First-principles data

Q: What does HSE06 hybrid DFT give for monoclinic Mn2O3 (manganic oxide) (C2/c)?
A: The bandgap calculated with the HSE06 hybrid functional is 1.54 eV.
As measured, Mn2O3 (ζ, perovskite, P-1) has a band gap of 0.45 eV (direct).

Task: estimate the r2SCAN meta-GGA result for tetragonal tungsten manganese boride (WMn2B2) (I4/m).
Answer: magnetic moment 0.9 μ_B/atom

Q: What does HSEsol give for KZnSb (P63/mmc)?
A: The magnetic moment is 0.0 μ_B/atom.

Task: estimate the r2SCAN+rVV10 result for V4Ni5Sb5 (I-4).
Answer: density 7.51 g/cm3, energy above the convex hull of competing phases 40 meV atom⁻¹, cohesive energy per atom 4.40 eV per atom and total DOS at the Fermi energy 0.62 per eV per atom

Q: What does HSE06 hybrid DFT give for rhombohedral Lu4O5F2 (R-3m)?
A: The volume is 13 Å^3/atom.

Task: estimate the HSE06 hybrid DFT result for TlAl3Te5 (P21).
Answer: calculated minimum direct energy gap 1.65 eV

Q: What does r2SCAN+rVV10 give for Tl2PtI5Cl (Pc)?
A: The volume is 34 Å^3/atom.

Task: estimate the r2SCAN meta-GGA result for K4NiO4 (P42/nmc).
Answer: maximum local magnetic moment 1.97 μ_B, saturation magnetization 0.00 T and magnetic energy difference ΔE = E_other − E_FM (lowest-energy other order) -4 meV per magnetic atom